Within AM05, δ′-niobium nitride (space group #194) is found to have a basal-plane ρλ of 23.69 10⁻¹⁶ Ω m² and a ρ0 × λ (∥ c) of 15.92 10⁻¹⁶ Ω m². Within PBEsol, Ag2CuSn intermetallic (space group #119) is found to have a basal-plane ρλ of 11.18 10⁻¹⁶ Ω m², a ρ0 × λ (∥ c) of 15.45 10⁻¹⁶ Ω m², a Poisson's ratio (Voigt–Reuss–Hill average) of 0.394, a vL (polycrystal) of 3.761 km s⁻¹, a polycrystalline transverse sound velocity of 1.570 km s⁻¹ and a Debye temperature from elastic constants of 206.4 K. hcp osmium (under biaxial strain of +0.8% in the (0001) plane) was studied in optB86b-vdW, where its basal-plane ρλ equals 6.544 10⁻¹⁶ Ω m², its ρ0 × λ (∥ c) equals 4.368 10⁻¹⁶ Ω m², its strain energy Es equals 5.077 meV per atom and its avg. in-plane stress (+ = tension) equals 6.701 GPa. TaTiAl2 intermetallic (space group #123) (superlattice period 1 + 1) was studied in r2SCAN, where its basal-plane ρλ equals 9.873 10⁻¹⁶ Ω m², its ρ0 × λ (∥ c) equals 11.65 10⁻¹⁶ Ω m², its Poisson's ratio (Voigt–Reuss–Hill average) equals 0.267, its vL (polycrystal) equals 5.872 km s⁻¹, its polycrystalline transverse sound velocity equals 3.312 km s⁻¹ and its Debye temperature from elastic constants equals 432.4 K.